Computed values

Pd2Sn (P63/mmc) / r²SCAN / states at the Fermi level per eV per atom of its element (Pd 4d) 0.31 / states at the Fermi level per eV per atom of its element (Sn 5s) 0.068 / states at the Fermi level per eV per atom of its element (Sn 5p) 0.45
Ti6ON2 (P-31m) / HSE / calculated band gap 0.00 eV
Rh4InBi12 (Im-3) / r²SCAN+rVV10 / elastic constant (C11) 156 GPa / elastic constant (C12) 46.1 GPa / elastic constant (C44) 28.9 GPa
MnScInS3 (Cmcm) / r²SCAN / volume 22.1 Å³/atom